Formula, Space group, Case, Functional, Remark, Result
bare Cu(110) surface, -, "(dimethylamino)trimethylsilane adsorbed, 1.08 nm² cell", optB88-vdW//r²SCAN+rVV10, not checked against measurements, "adsorption energy for molecular (undissociated) adsorption, negative if favorable -1.04 eV"
gas-phase dissociative electron attachment e⁻ + GaCl(NMe3) → Ga(NMe3) + Cl⁻, -, -, PBE0-D3(BJ)//ωB97X-D3(BJ), not checked against measurements, 0 K thermochemical threshold energy 1.25 eV
"erbium-doped Hf₀.₅Zr₀.₅O₂ in the polar Pca2_1 phase, Er on 6.25% of cation sites with compensating V_O on 1.56% of O sites", -, "(001) film at 0% biaxial strain, one quasi-random Hf15Zr15Er2O63 cell", HSE06 on r²SCAN+rVV10 geometries, not checked against measurements; 4f levels left out, calculated bandgap energy (counting any defect levels) 4.9 eV
hydrogenated amorphous silicon carbonitride (SiCN:H) with 21% H (modelled as Si46N32C26H28), -, "reaction Si-N + HF → Si-F + H-N of one molecule with one Si-N bond, at one 1.79 Å bond picked as typical, with the attacked Si bonded to 3 N and 1 C, and the leaving N to 3 Si at angles of 116° and 120° to the bond", r²SCAN+rVV10, the glass is a bond-switching model; this glass's gap and easiest reactions may be those of defects, ZPE correction to the energy of the reactant complex (relative to the isolated molecule and pristine glass) 0.06 eV
Si₃₂P₄O₇₄ supercell representing PSG with Si/P = 8, -, "reaction P=O + HF → P(F)-OH of one molecule with one P=O bond, at one 1.45 Å bond picked as typical, with the attacked P bonded to O at 1.45, O at 1.57, O at 1.57 and O at 1.58 Å, and the double bond's O to 1 P", PBE0-D3(BJ) on r²SCAN+rVV10 geometries, "barely checked against measurements; the glass is a bond-switching model; probably about 0.2 eV too low, to judge by coupled cluster on molecules", reaction barrier measured from the free molecule and the empty glass 0.64 eV; E_act with respect to the molecule's most favorable state next to the bond 1.33 eV
the reaction Ru(EtCp)2(g) + 28 N2O(g) → Ru(s) + 14 CO2(g) + 9 H2(g) + 28 N2(g), -, -, optB88-vdW//rev-vdW-DF2, "this method missed its lab check, putting depositions too far uphill", "reaction energy (electronic) -64.83 eV; ΔG_rxn (200 °C, each gas at 1 bar) -82.42 eV; ΔG_rxn (300 °C, each gas at 1 bar) -85.49 eV; ΔG_rxn (400 °C, each gas at 1 bar) -88.63 eV"
gas-phase reaction Al(CH3)3 + SiH(NH2)3 → AlH(CH3)2 + Si(CH3)(NH2)3, -, second reactant: a molecular model of a hydride on nitride; surface modeled: silicon nitride, transition-state theory with Eckart tunneling on PBE0-D3(BJ)//ωB97X-D3(BJ), "not checked against measurements; the pair has a much lower bound form, so the molecule may stay on the site instead; another of the model's groups binds in the highest saddle, which may lie too low", log10(k∞/cm³ molecule⁻¹ s⁻¹) at 100 °C -20.8; log10(k∞/cm³ molecule⁻¹ s⁻¹) at 200 °C -19.8; log10(k∞/cm³ molecule⁻¹ s⁻¹) at 300 °C -19.2; log10(k∞/cm³ molecule⁻¹ s⁻¹) at 400 °C -18.7
orthorhombic SiY, Cmcm, stoichiometric crystal, r²SCAN + transition-state theory with r²SCAN vibrations, this method missed its lab check on diffusion in compounds; a lower path may exist, "Ea of the formula-unit net-transport diffusivity (not tracer) at 300 °C, ∥ a 4.39 eV; log10 of the mass-transport (not tracer) diffusion coefficient of whole formula units in cm²/s at 100 °C along the a axis -59.1; log10 of the mass-transport (not tracer) diffusion coefficient of whole formula units in cm²/s at 300 °C along the a axis -38.4; log10 of the mass-transport (not tracer) diffusion coefficient of whole formula units in cm²/s at 400 °C along the a axis -32.7; D0 for net transport of whole formula units (not tracer), ∥ a 2 cm²/s; activation volume of the non-tracer, net-transport diffusivity of entire formula units in the [100] direction 0.30 atomic volumes"
monoclinic ordered Ga₀.₁₂₅Al₀.₈₇₅N, Cm, "Sn(Al), an ordered alloy, on the 4b site with 4 N neighbours at a mean 1.89 Å", HSE06, this method missed its lab check, q_max (stable charge states) 1 e; lowest value of q among the stable charge states -1 e
V_Ga–H complex near the a-HfO₂/a-InGa₃Zn₂O₈ interface, -, 3.0 Å into the amorphous InGa3Zn2O8 from interface 1, TASK, one site in one model; one charge is only metastable; the glass itself may hold the carrier; the passivant doesn't stay bonded at the defect; the defect moves or rebonds away from this site; includes a wider rearrangement of the stack; an unsure charge correction; the same calculation in HSE06 missed its lab check, thermodynamic transition level ε(+4/+3) relative to the valence band maximum of amorphous InGa₃Zn₂O₈ -0.36 eV
"InGaZnO₄ (amorphous, quench rate = 3 K/ps)", -, "Zn atom (bonded to 4 O; 3.06 Å from the defect) at an O vacancy holding one H (charge -1; as H on metal; the missing O was bonded to 1 Ga and 3 Zn; nearest metals Zn at 2.0 Å, Ga at 2.0 Å, In at 2.1 Å, Zn at 2.8 Å and Ga at 2.9 Å)", r²SCAN, "not checked against measurements; a learned potential made the glass; metals trap two of the electrons, and in HSE06 such forms are almost never as stable as charge +1; without the cell's charged background, about 0.2 eV higher per unit of positive charge; with the core hole its sign may differ", "Zn 1s BE shift (initial state only) vs. mean Zn BE of the defect-free film 0.19 eV; Zn 1s binding energy shift in the initial-state approximation, relative to the same atom without the defect 0.11 eV"
amorphous In-Ga-Zn oxide (In:Ga:Zn = 10:1:1), -, "O atom (neighbours In at 2.14 Å (which has 5 O), In at 2.17 Å (5 O), In at 2.22 Å (5 O), In at 2.31 Å (6 O); 2.76 Å from the defect) at an O vacancy holding one H (charge +1; as H on metal; the missing O was bonded to 2 In and 1 Ga; nearest metals Ga at 2.0 Å, In at 2.4 Å, In at 2.7 Å, In at 3.1 Å and In at 3.3 Å)", HSE06 on r²SCAN geometries, "such values missed their lab check; a learned potential made the glass; the sign means little, as η is near 1", C_Q (e²qQ/h) of ¹⁷O 2.92 MHz; asymmetry parameter η of the electric field gradient tensor 0.89